cadmium tin selenide CdSn4Se5 (I4/mmm)
functional: PET-OMat-S (machine-learned potential)
C44: 7.69 GPa
Poisson's ratio (Voigt–Reuss–Hill average): 0.310
speed of sound (longitudinal, polycrystalline): 3.399 km s⁻¹
polycrystalline shear wave velocity: 1.784 km s⁻¹
θ_D^el: 197.7 K

strontium iridium cobalt silicide Sr2IrCoSi2 (P-4m2)
functional: SevenNet-0 (machine-learned potential)
remark: doubtful: it relaxed to a cell whose proportions differ from the given one's by over 8%
C44: 20.19 GPa
Poisson's ratio (Voigt–Reuss–Hill average): 0.273
speed of sound (longitudinal, polycrystalline): 3.434 km s⁻¹
polycrystalline shear wave velocity: 1.918 km s⁻¹
θ_D^el: 225.2 K

Fe-Co compound Fe2Co7 (P-62m)
functional: PET-OMat-S (machine-learned potential)
C44: 27.13 GPa
Poisson's ratio (Voigt–Reuss–Hill average): 0.308
speed of sound (longitudinal, polycrystalline): 4.853 km s⁻¹
polycrystalline shear wave velocity: 2.558 km s⁻¹
θ_D^el: 382.4 K

Nb-Mo-Co compound NbMoCo6 (P-6m2)
functional: MACE-MPA-0 (machine-learned potential)
C44: 88.39 GPa
Poisson's ratio (Voigt–Reuss–Hill average): 0.301
speed of sound (longitudinal, polycrystalline): 6.298 km s⁻¹
polycrystalline shear wave velocity: 3.363 km s⁻¹
θ_D^el: 490.2 K

IrPtGe2Si2 (R-3m)
functional: MACE-MPA-0 (machine-learned potential)
C44: 31.73 GPa
Poisson's ratio (Voigt–Reuss–Hill average): 0.404
speed of sound (longitudinal, polycrystalline): 4.500 km s⁻¹
polycrystalline shear wave velocity: 1.805 km s⁻¹
θ_D^el: 236.9 K

Mn-Co-Pd compound MnCo4Pd4 (I4/mmm), using the MnCo4Ni4 cell parameters
functional: MACE-MPA-0 (machine-learned potential)
C44: 200.7 GPa
Poisson's ratio (Voigt–Reuss–Hill average): 0.345
speed of sound (longitudinal, polycrystalline): 7.316 km s⁻¹
polycrystalline shear wave velocity: 3.555 km s⁻¹
θ_D^el: 531.8 K

V-W-Mn compound V2WMn2 (R-3m)
functional: PET-OMat-S (machine-learned potential)
C44: 99.30 GPa
Poisson's ratio (Voigt–Reuss–Hill average): 0.299
speed of sound (longitudinal, polycrystalline): 5.595 km s⁻¹
polycrystalline shear wave velocity: 2.998 km s⁻¹
θ_D^el: 425.4 K

IrPdGe2Si2 (R-3m)
functional: MACE-MPA-0 (machine-learned potential)
C44: 16.13 GPa
Poisson's ratio (Voigt–Reuss–Hill average): 0.442
speed of sound (longitudinal, polycrystalline): 4.442 km s⁻¹
polycrystalline shear wave velocity: 1.436 km s⁻¹
θ_D^el: 189.4 K

tantalum tungsten zirconium carbide TaWZr2C4 (R-3m)
functional: PET-MAD-S 1.6 (machine-learned potential)
C44: 192.3 GPa
Poisson's ratio (Voigt–Reuss–Hill average): 0.244
speed of sound (longitudinal, polycrystalline): 6.533 km s⁻¹
polycrystalline shear wave velocity: 3.800 km s⁻¹
θ_D^el: 551.7 K

RaP2O6 (P-31m)
functional: PET-MAD-S 1.6 (machine-learned potential)
C44: 40.91 GPa
Poisson's ratio (Voigt–Reuss–Hill average): 0.278
speed of sound (longitudinal, polycrystalline): 6.166 km s⁻¹
polycrystalline shear wave velocity: 3.421 km s⁻¹
θ_D^el: 492.2 K

Fe-Co-Pt-Ni compound Fe3Co3Pt2Ni2 (P4mm)
functional: MACE-MPA-0 (machine-learned potential)
C44: 130.8 GPa
Poisson's ratio (Voigt–Reuss–Hill average): 0.338
speed of sound (longitudinal, polycrystalline): 5.153 km s⁻¹
polycrystalline shear wave velocity: 2.551 km s⁻¹
θ_D^el: 368.7 K

Sr2InAg4Ga3 (P-4m2)
functional: PET-OMAD-S (machine-learned potential)
C44: 25.77 GPa
Poisson's ratio (Voigt–Reuss–Hill average): 0.354
speed of sound (longitudinal, polycrystalline): 3.492 km s⁻¹
polycrystalline shear wave velocity: 1.661 km s⁻¹
θ_D^el: 198.6 K